δ′-NbN in P63/mmc by TPSS -> density of states within about 0.2 eV of the Fermi level 0.276 states/eV per atom, mean Fermi velocity 4.466 10⁵ m/s
RuTiAl2 in Fm-3m by PBEsol -> density of states within about 0.2 eV of the Fermi level 0.981 states/eV per atom, mean Fermi velocity 2.544 10⁵ m/s, spin polarisation near the Fermi level 55.35 %, largest spin moment on one atom 0.350 μB, Drude plasma energy (mean over directions) 4.267 eV, resistivity times mean free path, ρλ (mean over directions) 9.766 10⁻¹⁶ Ω m²
Pt2ZrGeN4 in Cm by optB88-vdW -> density of states within about 0.2 eV of the Fermi level 0.545 states/eV per atom
LaMnAu2 in P4/mmm, -1% biaxial strain in the (001) plane by PBEsol -> density of states within about 0.2 eV of the Fermi level 0.633 states/eV per atom, mean Fermi velocity 4.567 10⁵ m/s, spin polarisation near the Fermi level -17.13 %, largest spin moment on one atom 3.909 μB, energy relative to the unstrained cell 1.243 meV/atom, mean in-plane stress, positive in tension -1.092 GPa
AuCuSn8 in C222, -1% biaxial strain in the (001) plane by PBE -> density of states within about 0.2 eV of the Fermi level 0.440 states/eV per atom, energy relative to the unstrained cell 2.090 meV/atom
HfTiVN3 in P3m1, at 4 GPa by r2SCAN -> density of states within about 0.2 eV of the Fermi level 0.474 states/eV per atom
MnZnTe2 in P-3m1 by PBE (remark: not the ground state) -> density of states within about 0.2 eV of the Fermi level 0.414 states/eV per atom, mean Fermi velocity 3.954 10⁵ m/s, spin polarisation near the Fermi level 6.19 %, largest spin moment on one atom 4.158 μB
Ge2NbAsTe5 in P3m1 by rev-vdW-DF2 -> density of states within about 0.2 eV of the Fermi level 0.509 states/eV per atom
CuSO4 in F-43m, at 1.5 GPa by PBEsol -> density of states within about 0.2 eV of the Fermi level 0.924 states/eV per atom, spin polarisation near the Fermi level -99.49 %, largest spin moment on one atom 0.612 μB; vs lab value: CuSO4 (CuSO4 type, Pnma) at ambient pressure: ordered moment 0.8 μB (for Cu, neutron diffraction)
NiB in Cmcm by LDA -> density of states within about 0.2 eV of the Fermi level 0.273 states/eV per atom, mean Fermi velocity 4.923 10⁵ m/s
IrPdSi2 in Pmm2 by PBE -> density of states within about 0.2 eV of the Fermi level 0.310 states/eV per atom, mean Fermi velocity 5.367 10⁵ m/s, shear modulus (Hill average) 77.61 GPa, Young's modulus (Hill average) 205.1 GPa, Poisson's ratio (Hill average) 0.321, longitudinal speed of sound in a polycrystal 5.311 km/s
Sc2Ru3Ni3C2 in P-4m2 by PBE -> density of states within about 0.2 eV of the Fermi level 0.646 states/eV per atom
HfNb2TiC4 in R3m by PBEsol -> density of states within about 0.2 eV of the Fermi level 0.305 states/eV per atom
Ti3VSi4 in Pmmm, -1.5% biaxial strain in the (010) plane by WC -> density of states within about 0.2 eV of the Fermi level 0.627 states/eV per atom
HfTi3C2N2 in Pmm2 by revTPSS -> density of states within about 0.2 eV of the Fermi level 0.267 states/eV per atom
WCrGe2Si2 in Amm2 by WC (remark: doubtful) -> density of states within about 0.2 eV of the Fermi level 0.181 states/eV per atom